Computed values

Task: estimate the r²SCAN+rVV10 result for Se-Te-Ge glass (32 at.% Te and 8 at.% Ge, balance Se).
Answer: formation energy 0.022 eV/atom